DFT results

## a-InGaZnO (In:Ga:Zn = 3:2:1), In atom (bonded to 6 O; 3.94 Å from the defect) at an O vacancy (charge +2; the missing O was bonded to 1 In and 2 Ga; nearest metals In at 2.2 Å, Ga at 2.4 Å, Ga at 3.2 Å, In at 3.7 Å and Ga at 3.8 Å)
DFT (r2SCAN) results
remark: not checked against measurements; a learned potential made the glass; without the cell's charged background, about 0.2 eV higher per unit of positive charge; with the core hole its sign may differ
initial-state In 1s binding energy relative to the average for indium in the defect-free film: 0.05 eV
initial-state In 1s core-level shift (CLS) from the same atom's binding energy in the pristine structure: 0.14 eV

## glassy In₂O₃, In atom (bonded to 6 O; 2.52 Å from the defect) at an O vacancy holding one H (charge +1; as H on metal; the missing O was bonded to 4 In; nearest metals In at 2.3 Å, In at 2.4 Å, In at 2.5 Å, In at 2.5 Å and In at 3.0 Å)
DFT (r2SCAN) results
remark: not checked against measurements; a learned potential made the glass; without the cell's charged background, about 0.2 eV higher per unit of positive charge; with the core hole its sign may differ
initial-state In 1s binding energy relative to the average for indium in the defect-free film: 0.22 eV
initial-state In 1s core-level shift (CLS) from the same atom's binding energy in the pristine structure: 0.10 eV

## amorphous oxide of In and Ga in the atomic ratio 2:1, In atom (bonded to 6 O; 3.07 Å from the defect) at an O vacancy holding two H (charge 0; as two H on metals; the missing O was bonded to 1 In and 2 Ga; nearest metals Ga at 1.9 Å, Ga at 2.0 Å, In at 2.5 Å, In at 3.1 Å and In at 3.3 Å)
DFT (r2SCAN) results
remark: not checked against measurements; a learned potential made the glass; with the core hole its sign may differ
initial-state In 1s binding energy relative to the average for indium in the defect-free film: 0.17 eV
initial-state In 1s core-level shift (CLS) from the same atom's binding energy in the pristine structure: -0.10 eV